Ga2BaH2 (P-3m1, No. 164), geometry optimized at the r²SCAN level by hybrid DFT (HSE06) (remark: its Fermi surface is small, so slight doping could change this greatly) → average carrier speed at the Fermi level 5.19 ×10⁵ m/s
perovskite SrTiO3 with 3 Ba for Sr in 4 formula units, lowest arrangement found, (111) film at +2% biaxial strain, space group Pm, pseudocubic axes a ≤ b ≤ c, single domain at 0 K and fixed strain by DFT (LDA) (remark: the same calculation in r2SCAN+rVV10 missed its lab check; for one orientation of the dopants; the cell is polar, so this may be a frozen ferroelectric's response; omits the quantum motion that keeps real SrTiO3 non-polar) → through-thickness large-signal dielectric constant κ for a ±1 MV/cm field swing 60.7, out-of-plane ΔP at 1 MV/cm (stiffer polarity) 5.23 μC cm⁻², stored energy density U (E = 1 MV/cm, out of plane, stiffer polarity) 2.64 J/cm³
loss of one H atom from adsorbed CH3CH2OH to the Ru(0001) surface, leaving CH3CHOH* and H* by rev-vdW-DF2 (remark: not checked against measurements) → energy of reaction with all species adsorbed separately -0.22 eV
WO3 (P21/c, No. 14), K_i by DD-RSH-CAM (remark: a lower state may be missing; this method missed its lab check) → most positive stable charge state 1 e, lowest charge state that is stable 0.00 e
gaseous Be(OH)2 by PBE0-D3(BJ) → electric dipole moment 1.63 D, energy of the highest occupied molecular orbital -9.04 eV, computed H-L gap 8.43 eV, zero-point vibrational energy 73.3 kJ/mol, S°_298 266 J/(mol K), harmonic wavenumber of the most intense infrared absorption 550 cm⁻¹
amorphous phase of InGaZnO4 (270 K/ps quench), Zn atom (bonded to 4 O at 1.90 to 2.04 Å), no defects, quench #6 by r2SCAN with semicore states (remark: such values missed their lab check; a learned potential made the glass) → C_Q (e²qQ/h) of ⁶⁷Zn 18.0 MHz
the gas-phase dissociative ionization e⁻ + Ta(NtBu)(OH)3 → Ta(NtBu)(OH)2⁺ + OH + 2 e⁻ by B2GP-PLYP-D3(BJ)//ωB97X-D3(BJ) (remark: not checked against measurements) → E_th (thermochemical, 0 K) 12.24 eV
monoclinic HfO2 (P21/c, No. 14), N_O, 4e site, 3 Hf + 1 O neighbors, mean distance 2.19 Å by DFT (r2SCAN) (remark: the spin is unsure) → no. of unpaired e⁻ (charge +5) 0.0, no. of unpaired e⁻ (charge +4) 1, no. of unpaired e⁻ (charge +2) 1, no. of unpaired e⁻ (charge 0) 1, no. of unpaired e⁻ (charge -1) 0.0, m_loc(N), q = +4, PAW-sphere projection 0.39 μ_B
amorphous SiO2 with 4.1 OH/nm², butylamine adsorbed, supercell area of 1.45 nm² by r2SCAN+rVV10 (remark: one patch of a glass that a learned potential made; the slab has a lower form) → shortest nitrogen–hydrogen distance, from the molecule to the surface 1.41 Å, shortest hydrogen–oxygen distance, from the molecule to the surface 2.00 Å, net QTAIM (Bader) charge of the adsorbed species 0.15 e
SiClI* → SiI* + Cl* on the Si-terminated tetragonal MoSi2(112) surface by harmonic transition-state theory on rev-vdW-DF2 (remark: this method missed its lab check on barriers) → log10 of the forward rate constant in s⁻¹ at 200 °C 9.6, log10 of the forward rate constant in s⁻¹ at 300 °C 10.1, log10 of the forward rate constant in s⁻¹ at 400 °C 10.4
amorphous Si3N4 surface with 4.3 NH2 nm⁻² and 4.3 NH nm⁻², reaction N-H* + Ru(C6H6)(chd) → N-Ru(C6H6)(chd·H)* (Ru(C6H6)(chd) = (benzene)(1,3-cyclohexadiene)ruthenium) at a full inhibitor layer of acetylacetone (enol) (bound by Hacac + NH2* → C5H7O2* + NH3; 3.4 per nm²), less one molecule per cell,, 1.16 nm² periodic slab, gas held at 10 Pa by transition-state theory on HSE06-D3(BJ)//r2SCAN+rVV10 (remark: not checked against measurements; a spectator ligand has slipped on or left its metal; an unconfirmed saddle; its edge-sharing tetrahedra may be unusually reactive; one patch of a glass that a learned potential made; the slab has a lower form; with estimated vibrations) → log10 of the rate constant from the adsorbed state in s⁻¹ at 250 °C -13.6
the aqueous cleavage of the Ge-O bond of GeCl(OH)2-OGeH3 (a cluster model of GeO2) by F⁻, 3 further explicit waters, etchant at 1 mol/L, associative path by ωB97M-V/SMD//B3LYP-D4 (remark: this method missed its lab check) → gas-phase ΔE_el part of the activation Gibbs energy at 25 °C 84.1 kJ/mol, continuum solvation term of the activation Gibbs energy ΔG‡ at 25 °C -23.6 kJ/mol, zero-point energy contribution to the Gibbs free energy of activation at 25 °C -6.3 kJ/mol, thermal enthalpy part of the Gibbs energy barrier at 25 °C -6.5 kJ/mol, entropic contribution (−TΔS‡) to the Gibbs free energy of activation at 25 °C 14.8 kJ/mol